alpha-ZnP2O6 in C2/c, (100) surface, ending in 2 O over P and O, from the bulk band edges by HSE06 -> ionization potential (IP) 11.99 eV